Computed values

We ran r2SCAN+rVV10 on rhombohedral Ca2Cl6Sn (R-3) and found that its density ρ is 2.69 g/cc, its decomposition energy ΔE_d (compound minus competing phases) is 50 meV atom⁻¹ and its cohesive energy E_c is 3.98 eV/atom. When monoclinic Co2O5V (C2/c) is calculated with r2SCAN+U, the enthalpy of formation is -1.70 eV/atom. We ran r2SCAN meta-GGA on Ti5CuP2 (Cmcm) and found that its density ρ is 5.14 g/cc, its decomposition energy ΔE_d (compound minus competing phases) is 75 meV atom⁻¹, its cohesive energy E_c is 5.09 eV/atom and its DOS at the Fermi level is 0.74 per eV per atom. When TlCaBr3 (Pnma) is calculated with r2SCAN+rVV10, the enthalpy of formation is -1.77 eV/atom. We ran DFT (PBE) on cubic AsCrSe (P2_13) and found that its max. atomic moment is 2.80 μ_B, its spontaneous magnetization is 0.61 T and its ferromagnetic stabilization energy relative to the lowest competing magnetic order is 72 meV per magnetic atom. When villiaumite (sodium fluoride) is calculated with DFT-LDA, the calculated minimum direct band gap is 6.46 eV. In the lab, it shows a band gap of 12.0 eV (NaCl structure, approximate value). When monoclinic rubidium tellurite (C2/m) is calculated with an optimally tuned hybrid (PBE-based), the optimally tuned α_SR is 27.8 % and the quadratic spread of the Wannier function used to tune the functional is 2.29 Å². We ran r2SCAN meta-GGA on hexagonal Ac3As5Hf (P6_3/mcm) and found that its mean atomic volume is 26.3 A^3/atom.